DFT results

Within r²SCAN+rVV10, zinc blende AlN with Zn on 4.17% of the cation sites and O on 4.17% of the anion sites (stress-free, one quasi-random Al46Zn2N46O2 cell) (remark: not checked against measurements) is found to have a lattice constant a of 4.372 Å.
A surface O atom (bonded to Si, and to Al of the adsorbate; accepting an H bond from O; 0.2 Å below the adsorbate-free surface's top heavy atom) beside the adsorbed product of the step O-H* + AlMe3 → O-AlMe2* + CH4 on α-quartz SiO2(0001) with 9.7 geminal silanols per nm² (coverage 0.70 per nm²) was studied in HSE06 ΔSCF on r²SCAN+rVV10 geometries (remark: its lab check passed, but had no case like this; the product may have lower forms), where its core-level O 1s binding energy (from the vacuum level of the adsorbate-free surface, calibrated to one measured line) equals 536.69 eV and its core-level O 1s binding-energy shift (relative to the substrate's own line) equals -1.29 eV.
Within PBEsol ΔSCF on r²SCAN+rVV10 geometries, a Cl atom (bonded to In, and to Hf of the surface; one of 2 alike) of intact adsorbed InCl3 on hydroxyl-covered monoclinic HfO₂(-111) with OH densities of 2.3 nm⁻² (terminal) and 2.3 nm⁻² (bridging) (surface coverage 0.76 nm⁻²) (remark: its lab check passed, but had no case like this) is found to have a core-level Cl 2p3/2 binding energy (from the vacuum level of the adsorbate-free surface, calibrated to one measured line) of 203.75 eV.
interstitial Ni in amorphous In₂O₃ (charge state q = +3, lowest-energy site per supercell, averaged over supercells) was studied in DFT (r2SCAN) (remark: a learned potential made the glass), where its Bader charge of Ni equals 1.39 e and its net spin moment equals 1 μB.
Cl on O's site next to Sr on Zr's site in monoclinic ZrO2 (P21/c) (in its lowest form at each charge) was studied in DFT (r2SCAN) (remark: not checked against measurements), where its relaxation volume (charge -2, Fermi level at the valence band top) equals 18.6 Å³ and its relaxation volume (charge -2, Fermi level at the conduction band bottom) equals 18.3 Å³.
Within hybrid DFT (HSE06), copper at the gallium position in cubic gallium phosphide (charge 0, spin 1, about C3v symmetry, nucleus: Ga with 4 P at 2.34 to 2.37 Å, 3.8 Å from the atom with the most spin, mean of 3 alike) (remark: sensitive to the k-mesh; rough, as it's sensitive to the k-mesh; the isotropic part lacks core polarization) is found to have an isotropic ⁶⁹Ga hyperfine coupling a of 2.99 MHz and an axial ⁶⁹Ga hyperfine coupling b (A∥ = a + 2b) of 2.63 MHz.
SnO₂:Br (P42/mnm, 1.04% of O sites, [Br] = 5.7×10²⁰ cm⁻³) (periodically arranged neutral dopants, cell fixed to the undoped r2SCAN one, site point group mm2, spin-orbit interaction omitted) was studied in TASK on r²SCAN geometries (remark: not checked against measurements; another form is close in energy, and other methods may prefer it), where its Fermi level above the conduction band edge (undoped host with as many electrons in rigid bands) equals 0.827 eV and its density of states at the Fermi level (undoped host with as many electrons in rigid bands) equals 1.2e+21 per eV per cm³.
Within HISS, a substitutional aluminum dopant paired with the iron interstitial in diamond cubic silicon (Fd-3m) (total spin moment of 4 μB in the +1 charge state and 3 μB in the 0 charge state) (remark: such barriers missed their lab check, and real ones can be far lower) is found to have a Marcus capture barrier (hole capture at charge 0) of 0.07 eV.
A C atom (in C2H6GaO; bonded to 3 H and C) of the adsorbed product of the step O-GaEt2* + H2O → O-GaEt(OH)* + C2H6 (earlier: GaEt3 binds at O-H and loses Et as C2H6) on rutile SnO₂(110) hydroxylated to 4.7 terminal OH and 4.7 bridging OH per nm² (surface coverage 0.78 nm⁻²) was studied in r²SCAN ΔSCF on r²SCAN+rVV10 geometries (remark: its lab check passed, but had no case like this; the product may have lower forms), where its core-level C 1s binding energy (from the vacuum level of the adsorbate-free surface, calibrated to one measured line) equals 289.80 eV.
Within PBEsol ΔSCF on r²SCAN+rVV10 geometries, a C atom (bonded to 3 H and Al; one of 2 alike) of intact adsorbed AlMe2(OiPr) on clean GaN(10-10) slab (surface coverage 1.01 nm⁻²) (remark: its lab check passed, but had no case like this; at best metastable, as a reacted form is lower) is found to have a core-level C 1s binding energy (from the vacuum level of the adsorbate-free surface, calibrated to one measured line) of 287.86 eV.
An O atom (bonded to 1 In and 2 Ga; 3.05 Å from the defect) at an O vacancy (charge +2; the missing O was bonded to 2 In, 1 Ga and 1 Zn; nearest metals Ga at 2.1 Å, In at 2.3 Å, Zn at 2.6 Å, In at 3.1 Å and Zn at 3.3 Å) in amorphous In-Ga-Zn oxide (In:Ga:Zn = 1:2:1) was studied in LAK on r²SCAN geometries (remark: such values missed their lab check; a learned potential made the glass), where its quadrupole coupling C_Q of ¹⁷O equals 5.29 MHz.
Within optB88-vdW//rev-vdW-DF2, surface SiH₃CH₃ splitting into CH₃ and SiH₃, all adsorbed, on Ni/Si-terminated NiSi(111) precovered with 6.9 Cl per nm² (surface cell area 1.16 nm²) (remark: the same calculation in rev-vdW-DF2 missed its lab check on clean surfaces' barriers; the barrier may be too high, as the path starts above the reactants' lowest state; the saddle has no imaginary mode on a rigid slab; the layer rearranges into a higher form than its reference, and a lower one may exist; the clean surface was searched harder than the layer; it binds differently on the clean surface) is found to have an energy of the transition state less that on the clean surface, both relative to the gas of 0.69 eV.
An O atom (of a hydroxyl; neighbours In at 2.15 Å (which has 6 O), In at 2.17 Å (5 O), In at 2.40 Å (6 O); H at 0.994 Å; 0.99 Å from the defect) at interstitial H (charge +1; as a hydroxyl; nearest metals In at 2.6 Å, Ga at 2.6 Å, In at 2.7 Å, In at 3.1 Å and In at 3.2 Å) in a-InGaZnO (In:Ga:Zn = 2:1:3) was studied in HSE06 on r²SCAN geometries (remark: such values missed their lab check; a learned potential made the glass; includes a lasting rearrangement of the glass), where its quadrupole coupling C_Q of ¹⁷O equals -4.74 MHz and its field-gradient asymmetry η equals 0.54.
The band of the antisymmetric Hf-N stretch of N bonded to two C and Hf (mixed with the torsion of CH3 bonded to N; skeletal bend at N bonded to two C and Hf; 2 modes per cell) at the reacting site after the step C-H* + Hf(NMe2)4 → C-Hf(NMe2)3* + HNMe2 on diamond(111), with one H on each top C atom (0.9 nm² cell) was studied in rev-vdW-DF2 (remark: the product may have lower forms), where its mean length of the stretching bonds equals 2.047 Å.
Within HSE06 on r²SCAN geometries, an O atom (bonded to 2 Ga and 1 Zn; 3.47 Å from the defect) at interstitial H (charge +1; as a hydroxyl; nearest metals Zn at 2.5 Å, Ga at 2.5 Å, Ga at 2.5 Å, Ga at 2.6 Å and Zn at 2.8 Å) in Ga-Zn-O in the amorphous phase (Ga:Zn at. ratio 1:1) (remark: such values missed their lab check; a learned potential made the glass; includes a lasting rearrangement of the glass) is found to have a quadrupole coupling C_Q of ¹⁷O of 5.67 MHz.
Within DFT (r2SCAN), Zn_Hf defect near the interface between amorphous HfO₂ and the amorphous InGaZn₄O₇ beneath it (d = 2.5 Å from interface 1 (a-HfO₂ side), 7-coordinated by O, E_F = E_V of a-InGaZn₄O₇, reservoirs hcp Zn and hcp Hf) (remark: one site in one model; not checked against measurements) is found to have a formation energy (charge +1) of 8.94 eV, a formation energy (charge 0) of 9.35 eV, a formation energy (charge -1) of 10.18 eV and a formation energy (charge -2) of 10.89 eV.